Task: estimate the r2SCAN result for ScFe$_3$Ge$_2$ (No. 191).
Answer: Fermi-level density of states 0.21 per eV per atom

Q: What does HSE06 give for MgAu$_5$As (No. 123)?
A: The calculated energy band gap is 0.00 eV.

Task: estimate the r2SCAN+rVV10 result for C$_{11}$H$_9$ClCuN$_9$ (No. 11).
Answer: magnitude of e²qQ/h at the Cl site 18.8 MHz and highest ν$_{NQR}$(Cl) 10.4 MHz

Task: estimate the r2SCAN+rVV10 result for SiH$_3$Te (No. 2).
Answer: conduction-band effective mass 0.09 m_0

Q: What does r2SCAN shifted to the HSE06 gap give for GdCuO$_3$ (No. 62)?
A: The long-wavelength refractive index is 2.79, the ion-clamped dielectric constant is 7.80, the refractive index at a wavelength of 589 nm is 3.49, the long-wavelength birefringence is 0.297, the optical birefringence at 589 nm is 0.264 and the photon energy at which the direct absorption coefficient reaches 1 μm⁻¹ is 1.71 eV.

Task: estimate the r2SCAN+rVV10 result for Tl$_2$MgBrCl$_3$ (No. 71).
Answer: avg. Bader charge (Tl) 0.77 e, avg. Bader charge (Mg) 1.73 e, avg. Bader charge (Br) -0.78 e and avg. Bader charge (Cl) -0.83 e

Task: estimate the r2SCAN result for Hf$_3$Ni$_2$Si$_3$ (No. 63).
Answer: C$_{44}$ 105 GPa, C$_{55}$ 117 GPa and C$_{66}$ 128 GPa

Q: What does r2SCAN+rVV10 shifted to the HSE06 gap give for C$_{32}$H$_{36}$AsClNO$_4$Rh (No. 1)?
A: The long-wavelength refractive index is 1.76, the ion-clamped dielectric constant is 3.10, the refractive index at a wavelength of 589 nm is 1.80, the long-wavelength birefringence is 0.100, the optical birefringence at 589 nm is 0.110 and the Abbe coefficient is 27.

Task: estimate the r2SCAN+rVV10 shifted to the HSE06 gap result for ScSb3Te6 (R-3m).
Answer: long-wavelength refractive index 4.64, ion-clamped dielectric constant 21.5, refractive index at a wavelength of 589 nm 5.59, long-wavelength birefringence 0.444, optical birefringence at 589 nm 0.099 and photon energy at which the direct absorption coefficient reaches 1 μm⁻¹ 1.30 eV

Task: estimate the r2SCAN shifted to the HSE06 gap result for Sr$_3$CuTa$_2$O$_9$ (No. 12).
Answer: RI at 589 nm (25° from the c axis) 1.96, refractive index along the b axis at 589 nm 1.96 and index of refraction at 589 nm along a principal axis tilted 27° from a 1.98

Q: What does r2SCAN+U give for Tl$_2$BiFeO$_6$ (No. 15)?
A: The avg. Bader charge (Tl) is 1.52 e, the avg. Bader charge (Bi) is 1.89 e, the avg. Bader charge (Fe) is 1.96 e and the avg. Bader charge (O) is -1.15 e.

Task: estimate the r2SCAN+rVV10 shifted to the HSE06 gap result for KTlCu$_2$Br$_4$ (No. 23).
Answer: photon energy at which the direct absorption coefficient reaches 1 μm⁻¹ 3.87 eV, calculated optical absorption onset relative to E$_g$ 0.23 eV, photon energy at which the direct absorption coefficient reaches 10 μm⁻¹ 3.88 eV, α$_{dir}$(589 nm) 0.00 per μm and ideal PCE at 0.5 μm absorber thickness (direct transitions only) 0.1 %

Q: What does r2SCAN give for Hf$_3$Fe$_2$In (No. 123)?
A: The Fe magnetic moment is 1.69 μ_B.

Q: What does r2SCAN give for MnRhIr2 (I4/mmm)?
A: The avg. Bader charge (Mn) is 0.97 e, the avg. Bader charge (Rh) is -0.09 e and the avg. Bader charge (Ir) is -0.44 e.

Q: What does r2SCAN give for ZrFe$_4$Rh (No. 216)?
A: The avg. Bader vol. (Zr) is 13.1 Å³, the avg. Bader vol. (Fe) is 12.6 Å³ and the avg. Bader vol. (Rh) is 18.9 Å³.

Q: What does r2SCAN give for La$_5$Au$_2$C$_2$ (No. 55)?
A: The density of states at the Fermi energy including spin-orbit interaction is 0.76 per eV per atom.

Task: estimate the r2SCAN result for La$_2$Co$_2$Si$_2$C (No. 12).
Answer: occupied Si 3p band centre relative to E$_F$ -2.90 eV, n(C 2p) per atom summed over filled states 3.1 and occupied C 2p band centre relative to E$_F$ -3.90 eV

Q: What does r2SCAN give for ScNb$_2$Zn$_6$ (No. 191) (remark: metallic, and in good metals electrons carry most of the heat)?
A: The ratio of bulk to shear moduli (K/G) is 1.51, the longitudinal elastic wave velocity (v$_l$) is 5.67 km/s, the v$_t$ is 3.37 km/s, the average sound velocity is 3.73 km/s, the Θ$_D$ is 443 K and the minimum lattice thermal conductivity κ$_{min}$ is 1.1 W/m·K.

Task: estimate the HSE06 result for Rb$_2$NaAuF$_6$ (No. 87).
Answer: calculated energy band gap 3.43 eV

Q: What does r2SCAN give for La$_2$NiCu$_3$Sb$_4$ (No. 115)?
A: The lightness (L*) is 79, the a* value is -1, the colour coordinate b* is 8 and the C* value in CIELAB color space is 8.

Task: estimate the r2SCAN result for Sc$_2$Ni$_{12}$As$_7$ (No. 174).
Answer: Fermi-level density of states 0.58 per eV per atom

Task: estimate the r2SCAN result for MgNiRh2 (I-4m2).
Answer: interband imaginary permittivity ε″ at 0.5 eV 107, interband imaginary permittivity ε″ at 0.75 eV 84, interband imaginary permittivity ε″ at 1 eV 59, interband imaginary permittivity ε″ at 1.25 eV 49, interband imaginary permittivity ε″ at 1.5 eV 41 and interband imaginary permittivity ε″ at 2 eV 32

Task: estimate the r2SCAN+rVV10 shifted to the HSE06 gap result for C$_8$H$_7$BrO (No. 9).
Answer: long-wavelength refractive index 1.81, ion-clamped dielectric constant 3.26, refractive index at a wavelength of 589 nm 1.86, long-wavelength birefringence 0.456, optical birefringence at 589 nm 0.532 and Abbe coefficient 19

Task: estimate the r2SCAN result for Ca2Rh2Sn3 (C2/m).
Answer: avg. Bader charge (Ca) 1.37 e, avg. Bader charge (Rh) -1.17 e and avg. Bader charge (Sn) -0.14 e